First-principles data

SOGGA run on Pb2Hf7O16 (R-3) (remark: doubtful: it includes the strain energy of another functional's geometry) finished: energy of formation = -3.20 eV/atom
PET-OMat-S (machine-learned potential) run on cubic ordered Hf0.5Zr0.5Fe2 (F-43m), uniaxial strain ε = -2% along [001] finished: volume = 14.1 Å³/atom
PBEsol run on rhombohedral Al2MgGeO6 (R3), in the MgAl2SnO6 lattice finished: calculated smallest direct gap = 3.698 eV
vdW-DF-C09 run on tetragonal AlNaSiTe4 (I-4) finished: volume = 33.3 Å³/atom
r2SCAN run on rhombohedral MnB2SiO6 (R-3) finished: calculated band gap = 3.81 eV
MACE-MPA-0 (machine-learned potential) run on rhombohedral zinc gallium tin oxide (ZnGa2SnO6) (R3) finished: shear modulus (Hill average) = 65.85 GPa, Young's modulus (Hill average) = 175.3 GPa, elastic constant C11 = 301.5 GPa, elastic constant C12 = 151.4 GPa, elastic constant C13 = 102.5 GPa, elastic constant C33 = 258.1 GPa
LAK run on trigonal Ga2Al2SSe5 (P-3m1) finished: calculated band gap = 0.17 eV
optPBE-vdW run on orthorhombic CoAu3In3Sn intermetallic (Pmm2), (100)-layered antiferromagnetic order (remark: doubtful: it includes the strain energy of another functional's geometry) finished: energy relative to the ferromagnetic start = 3.55 meV per Co atom
r2SCAN run on rhombohedral yttrium cobalt tungsten oxide (Y2CoWO6) (R-3), spin-polarized, FM finished: net moment = 0.30 μB/atom
SevenNet-0 (machine-learned potential) run on Rh5Mn (P4/mmm) (remark: doubtful: it relaxed to a cell whose proportions differ from the given one's by over 8%) finished: volume = 13.8 Å³/atom
SevenNet-l3i5 (machine-learned potential) run on rhombohedral YFe2NiGa4 intermetallic (R-3m) finished: volume = 15.3 Å³/atom
PBEsol run on trigonal Ta2HfSiC4 (P3m1) finished: density of states within about 0.2 eV of the Fermi level = 0.532 states/eV per atom, shear modulus (Hill average) = 63.61 GPa, Young's modulus (Hill average) = 171.9 GPa, elastic constant C11 = 305.8 GPa, elastic constant C12 = 133.4 GPa, elastic constant C13 = 151.8 GPa
r2SCAN run on orthorhombic TiAu3 intermetallic (Pmmn) finished: density of states within about 0.2 eV of the Fermi level = 0.636 states/eV per atom
MS1 run on cubic rubidium silver nickel fluoride (Rb2AgNiF6) (Fm-3m) finished: calculated band gap = 0.00 eV
HSE06 run on orthorhombic Ru5Al6 intermetallic (Immm) finished: volume = 14.1 Å³/atom
LDA run on orthorhombic Al4CO4 (Cmc2_1), (001)-plane biaxial strain: +2%, cell clamped out of plane finished: calculated band gap = 3.63 eV